Calculations on CH3 adsorbed on Ir(111) precovered with 1.9 acac per nm² (1.61 nm² cell, acac: acetylacetonate) with optB88-vdW//rev-vdW-DF2 (remark: the same calculation in rev-vdW-DF2 missed its lab check on clean surfaces; the clean surface's cell may differ in width) yield a shift in adsorption energy vs. the clean surface (positive if weaker) of -0.02 eV. With r²SCAN+rVV10//rev-vdW-DF2, we obtain for MoO2Br2 adsorbed on Si-terminated Mo3Si(110) precovered with 3.7 N(CH3)2 per nm² (1.35 nm² cell) (remark: the same calculation in rev-vdW-DF2 missed its lab check on clean surfaces; the layer rearranges into a higher form than its reference, and a lower one may exist; it may split as it lands; the search may have missed a lower arrangement of the layer) a shift in adsorption energy vs. the clean surface (positive if weaker) of 0.43 eV. With rev-vdW-DF2, we obtain for MoCl₅ adsorbed on Al-precovered Mo(110) with 14.3 Al atoms per nm² (in-plane cell area 1.12 nm²) (remark: this method missed its lab check on clean surfaces; it may split as it lands; an adsorbed state may be short-lived) a shift in adsorption energy vs. the clean surface (positive if weaker) of 2.06 eV. With rev-vdW-DF2, we obtain for Rh(acac)(cod) adsorbed on Rh(211) precovered with 4.5 Si per nm² (1.78 nm² cell, acac: acetylacetonate, cod: 1,5-cyclooctadiene) (remark: this method missed its lab check on clean surfaces; the clean surface was searched harder than the layer; it binds differently on the clean surface) a shift in adsorption energy vs. the clean surface (positive if weaker) of 0.32 eV.